{"compound": "Pd5PtGe3", "space_group": "Amm2", "method": "AM05", "remark": "doubtful: it includes the strain energy of another functional's geometry", "ΔE_mix vs. P-62m Pt2Ge and P-62m Pd2Ge [meV per atom]": -11.97}